First-principles data

Formula  Space group  Case  Theory  Remark  Result  experiment
Co2MnGe  Fm-3m  at 300 K  r²SCAN  metallic, and in good metals electrons carry most of the heat; the lattice part leaves out scattering by electrons, so may be too high  carrier thermal conductivity LσT at 300 K calculated with PBEsol 67 W/(m K); lattice thermal conductivity κL 32 W/(m K); lattice thermal conductivity κ_pure of isotopically pure material 35 W/(m K); lattice thermal conductivity at a grain size of 100 nm 23 W/(m K); thermal diffusivity α (lattice only) 9.7 mm²/s; volumetric heat capacity at constant volume 3.28 MJ/(m³ K); specific-heat-weighted anharmonic phonon linewidth in percent of frequency 0.38  -
Cu4Al  P2_13  at 300 K  r²SCAN  metallic, and in good metals electrons carry most of the heat; the lattice part leaves out scattering by electrons, so may be too high  electron thermal conductivity ke at 300 K (WF law) 43 W/(m K); lattice thermal conductivity κL 2.0 W/(m K); lattice thermal conductivity κ_pure of isotopically pure material 2.0 W/(m K); lattice thermal conductivity at a grain size of 100 nm 1.6 W/(m K); thermal diffusivity α (lattice only) 0.64 mm²/s; volumetric heat capacity at constant volume 3.14 MJ/(m³ K); specific-heat-weighted anharmonic phonon linewidth in percent of frequency 2.3  -
D022 VNi3  -  at 300 K  r²SCAN  metallic, and in good metals electrons carry most of the heat; the lattice part leaves out scattering by electrons, so may be too high  electron thermal conductivity ke at 300 K (WF law) 54 W/(m K); lattice thermal conductivity (κl) along [100] 25 W/(m K); lattice thermal conductivity along [010] 25 W/(m K); lattice thermal conductivity along the c axis 21 W/(m K)  -
Co2FeSi  Fm-3m  at 300 K  r²SCAN  metallic, and in good metals electrons carry most of the heat; the lattice part leaves out scattering by electrons, so may be too high  carrier thermal conductivity LσT at 300 K calculated with PBEsol 100 W/(m K); lattice thermal conductivity κL 31 W/(m K); lattice thermal conductivity κ_pure of isotopically pure material 32 W/(m K); lattice thermal conductivity at a grain size of 100 nm 22 W/(m K); thermal diffusivity α (lattice only) 9.4 mm²/s; volumetric heat capacity at constant volume 3.32 MJ/(m³ K); specific-heat-weighted anharmonic phonon linewidth in percent of frequency 0.39  -
Pd5Al3  Pbam  at 300 K  r²SCAN  metallic, and in good metals electrons carry most of the heat; the lattice part leaves out scattering by electrons, so may be too high  electron thermal conductivity ke at 300 K (WF law) 33 W/(m K); lattice thermal conductivity κL 2.9 W/(m K); lattice thermal conductivity κ_pure of isotopically pure material 3.0 W/(m K); lattice thermal conductivity at a grain size of 100 nm 2.4 W/(m K); thermal diffusivity α (lattice only) 1.1 mm²/s; volumetric heat capacity at constant volume 2.70 MJ/(m³ K); specific-heat-weighted anharmonic phonon linewidth in percent of frequency 2.4  -
L10 VPt  -  at 300 K  r²SCAN  metallic, and in good metals electrons carry most of the heat; the lattice part leaves out scattering by electrons, so may be too high  electron thermal conductivity ke at 300 K (WF law) 56 W/(m K); lattice thermal conductivity (κl) along [100] 25 W/(m K); lattice thermal conductivity along [010] 25 W/(m K); lattice thermal conductivity along the c axis 9.0 W/(m K)  -
rock-salt ScSe  -  at 300 K  r²SCAN  metallic, and in good metals electrons carry most of the heat; the lattice part leaves out scattering by electrons, so may be too high  electron thermal conductivity ke at 300 K (WF law) 11 W/(m K); lattice thermal conductivity κL 11 W/(m K); lattice thermal conductivity κ_pure of isotopically pure material 11 W/(m K); lattice thermal conductivity at a grain size of 100 nm 8.4 W/(m K); thermal diffusivity α (lattice only) 5.8 mm²/s; volumetric heat capacity at constant volume 1.93 MJ/(m³ K); specific-heat-weighted anharmonic phonon linewidth in percent of frequency 2.7  -
Cu3Sn  P6_3/mmc  at 300 K  r²SCAN  metallic, and in good metals electrons carry most of the heat; the lattice part leaves out scattering by electrons, so may be too high  electron thermal conductivity ke at 300 K (WF law) 100 W/(m K); lattice thermal conductivity κL 1.9 W/(m K); lattice thermal conductivity κ_pure of isotopically pure material 1.9 W/(m K); lattice thermal conductivity at a grain size of 100 nm 1.6 W/(m K); thermal diffusivity α (lattice only) 0.68 mm²/s; volumetric heat capacity at constant volume 2.84 MJ/(m³ K); specific-heat-weighted anharmonic phonon linewidth in percent of frequency 5.7  Cu3Sn (ε, orthorhombic, Cmcm): thermal conductivity = 0.704 W/(cm K)
marcasite-type RuN2  -  at 300 K  r²SCAN  metallic, and in good metals electrons carry most of the heat; the lattice part leaves out scattering by electrons, so may be too high  electron thermal conductivity ke at 300 K (WF law) 23 W/(m K); lattice thermal conductivity κL 30 W/(m K); lattice thermal conductivity κ_pure of isotopically pure material 33 W/(m K); lattice thermal conductivity at a grain size of 100 nm 18 W/(m K); thermal diffusivity α (lattice only) 9.8 mm²/s; volumetric heat capacity at constant volume 3.07 MJ/(m³ K); specific-heat-weighted anharmonic phonon linewidth in percent of frequency 1.3  -
MoNi4  I4/m  at 300 K  r²SCAN  metallic, and in good metals electrons carry most of the heat; the lattice part leaves out scattering by electrons, so may be too high  electron thermal conductivity ke at 300 K (WF law) 22 W/(m K); lattice thermal conductivity κL 20 W/(m K); lattice thermal conductivity κ_pure of isotopically pure material 23 W/(m K); lattice thermal conductivity at a grain size of 100 nm 15 W/(m K); thermal diffusivity α (lattice only) 5.8 mm²/s; volumetric heat capacity at constant volume 3.37 MJ/(m³ K); specific-heat-weighted anharmonic phonon linewidth in percent of frequency 0.57  -
Pd3S  Cmcm  at 300 K  r²SCAN  metallic, and in good metals electrons carry most of the heat; the lattice part leaves out scattering by electrons, so may be too high  electron thermal conductivity ke at 300 K (WF law) 24 W/(m K); lattice thermal conductivity (κl) along [100] 2.6 W/(m K); lattice thermal conductivity along [010] 2.9 W/(m K); lattice thermal conductivity along the c axis 1.9 W/(m K)  -
MnCoGe  P3m1  at 300 K  r²SCAN  metallic, and in good metals electrons carry most of the heat; the lattice part leaves out scattering by electrons, so may be too high  carrier thermal conductivity LσT at 300 K calculated with PBEsol 15 W/(m K); lattice thermal conductivity (κl) along [100] 4.3 W/(m K); lattice thermal conductivity along [010] 4.3 W/(m K); lattice thermal conductivity along the c axis 2.3 W/(m K)  -
Pt2Te3  R-3m  at 300 K  r²SCAN+rVV10  metallic, and in good metals electrons carry most of the heat; the lattice part leaves out scattering by electrons, so may be too high  charge-carrier thermal conductivity LσT at 300 K calculated with r²SCAN 27 W/(m K); lattice thermal conductivity κL 10 W/(m K); lattice thermal conductivity κ_pure of isotopically pure material 11 W/(m K); lattice thermal conductivity at a grain size of 100 nm 6.6 W/(m K); thermal diffusivity α (lattice only) 6.2 mm²/s; volumetric heat capacity at constant volume 1.67 MJ/(m³ K); specific-heat-weighted anharmonic phonon linewidth in percent of frequency 0.44  -
B19 MoIr  Pmma  at 300 K  r²SCAN  metallic, and in good metals electrons carry most of the heat; the lattice part leaves out scattering by electrons, so may be too high  electron thermal conductivity ke at 300 K (WF law) 64 W/(m K); lattice thermal conductivity κL 21 W/(m K); lattice thermal conductivity κ_pure of isotopically pure material 25 W/(m K); lattice thermal conductivity at a grain size of 100 nm 14 W/(m K); thermal diffusivity α (lattice only) 7.8 mm²/s; volumetric heat capacity at constant volume 2.66 MJ/(m³ K); specific-heat-weighted anharmonic phonon linewidth in percent of frequency 0.35  -
Ti2ZnN  P63/mmc  at 300 K  r²SCAN  metallic, and in good metals electrons carry most of the heat; the lattice part leaves out scattering by electrons, so may be too high  electron thermal conductivity ke at 300 K (WF law) 21 W/(m K); lattice thermal conductivity κL 9.2 W/(m K); lattice thermal conductivity κ_pure of isotopically pure material 9.5 W/(m K); lattice thermal conductivity at a grain size of 100 nm 5.9 W/(m K); thermal diffusivity α (lattice only) 3.5 mm²/s; volumetric heat capacity at constant volume 2.60 MJ/(m³ K); specific-heat-weighted anharmonic phonon linewidth in percent of frequency 1.8  -
Mn3Pd5  Cmmm  at 300 K  r²SCAN  metallic, and in good metals electrons carry most of the heat; the lattice part leaves out scattering by electrons, so may be too high  carrier thermal conductivity LσT at 300 K calculated with PBEsol 81 W/(m K); lattice thermal conductivity (κl) along [100] 5.5 W/(m K); lattice thermal conductivity along [010] 5.3 W/(m K); lattice thermal conductivity along the c axis 5.1 W/(m K)  -
Pd7Se2  P21/c  at 300 K  r²SCAN  metallic, and in good metals electrons carry most of the heat; the lattice part leaves out scattering by electrons, so may be too high  carrier thermal conductivity LσT at 300 K calculated with PBEsol 8.8 W/(m K); lattice thermal conductivity κL 0.80 W/(m K); lattice thermal conductivity κ_pure of isotopically pure material 0.80 W/(m K); lattice thermal conductivity at a grain size of 100 nm 0.76 W/(m K); thermal diffusivity α (lattice only) 0.32 mm²/s; volumetric heat capacity at constant volume 2.53 MJ/(m³ K); specific-heat-weighted anharmonic phonon linewidth in percent of frequency 7.8  -
Y5Ge3  P63/mcm  at 300 K  r²SCAN  metallic, and in good metals electrons carry most of the heat; the lattice part leaves out scattering by electrons, so may be too high  electron thermal conductivity ke at 300 K (WF law) 5.9 W/(m K); lattice thermal conductivity (κl) along [100] 3.9 W/(m K); lattice thermal conductivity along [010] 3.9 W/(m K); lattice thermal conductivity along the c axis 3.6 W/(m K)  -
MoRu3  P-6m2  at 300 K  r²SCAN  metallic, and in good metals electrons carry most of the heat; the lattice part leaves out scattering by electrons, so may be too high  electron thermal conductivity ke at 300 K (WF law) 41 W/(m K); lattice thermal conductivity (κl) along [100] 25 W/(m K); lattice thermal conductivity along [010] 25 W/(m K); lattice thermal conductivity along the c axis 17 W/(m K)  -
Hf5Ge3  P6_3/mcm  at 300 K  r²SCAN  metallic, and in good metals electrons carry most of the heat; the lattice part leaves out scattering by electrons, so may be too high  electron thermal conductivity ke at 300 K (WF law) 20 W/(m K); single-grain lattice thermal conductivity κl (a axis, 100 nm grain) 3.7 W/(m K); lattice thermal conductivity κL of an individual 100 nm crystallite along the b axis 3.7 W/(m K); lattice thermal conductivity along the c axis within a single 100 nm grain 7.3 W/(m K)  -
L10 MnPd  P4/mmm  at 300 K  r²SCAN  metallic, and in good metals electrons carry most of the heat; the lattice part leaves out scattering by electrons, so may be too high  carrier thermal conductivity LσT at 300 K calculated with PBEsol 61 W/(m K); lattice thermal conductivity κL 13 W/(m K); lattice thermal conductivity κ_pure of isotopically pure material 14 W/(m K); lattice thermal conductivity at a grain size of 100 nm 10 W/(m K); thermal diffusivity α (lattice only) 4.9 mm²/s; volumetric heat capacity at constant volume 2.67 MJ/(m³ K); specific-heat-weighted anharmonic phonon linewidth in percent of frequency 0.80  -
WC-type RuB  -  at 300 K  r²SCAN  metallic, and in good metals electrons carry most of the heat; the lattice part leaves out scattering by electrons, so may be too high  electron thermal conductivity ke at 300 K (WF law) 110 W/(m K); lattice thermal conductivity κL 80 W/(m K); lattice thermal conductivity κ_pure of isotopically pure material 130 W/(m K); lattice thermal conductivity at a grain size of 100 nm 43 W/(m K); thermal diffusivity α (lattice only) 26 mm²/s; volumetric heat capacity at constant volume 3.05 MJ/(m³ K); specific-heat-weighted anharmonic phonon linewidth in percent of frequency 0.31  -